First-principles data

At the r2SCAN+U level, NiCoP2O7 in C2 shows a mean electron mass of 38.00 m_e.
At the r2SCAN meta-GGA level, indium monosulfide in No. 166 shows a mean electron mass of 0.22 m_e. Measurements on InS (orthorhombic, Pnnm) find an electron mass of 0.4 m_e.